First-principles data

intermetallic Mn3Co4Ga (space group P4/mmm, No. 123) by r²SCAN → modulus of rigidity 116 GPa, Young modulus 292 GPa